Simulation summary

At the DFT (r2SCAN) level, HfPr₂As₂F₄ in P3̄m1 (remark: 4f levels left out) shows a computed band gap of 0.4 eV.
At the hybrid DFT (HSE06) level, BiNiCoZr₂BaSb₂ in P3m1 shows a computed band gap of 0.2 eV.
According to hybrid DFT (HSE06), YScTe2Se2 in P-1 has a computed band gap of 0.9 eV.
At the r2SCANh level, Cs16NaLi7Ta8O32 in P1 shows a computed band gap of 5.8 eV.
At the DFT-PBEsol level, AlV₅Ti₃ in Imm2 shows a computed band gap of 0.0 eV.
According to hybrid DFT (HSE06), PdCs₂Te in Cmcm has a computed band gap of 2.1 eV.
According to vdW-DF-cx, Rh₃Ge₂Sb in P6/mmm has a computed band gap of 0.0 eV.
According to hybrid DFT (HSE06), YTlS₂ in R3̄m has a computed band gap of 2.1 eV.
At the G0W0 with spin-orbit coupling level, strontium dioxide (SrO₂) in Immm shows a computed band gap of 5.6 eV.
According to hybrid DFT (HSE06), alpha-arsenic monosulfide has a computed band gap of 2.3 eV. Measurements on As4S4 (P21/c) find a band gap of 2.5 eV (realgar).
At the hybrid DFT (HSE06) level, In₂SeS₂ in R3̄m shows a computed band gap of 1.1 eV.
At the G0W0 with spin-orbit coupling level, Na4CdP2 in P21/m shows a computed band gap of 1.1 eV.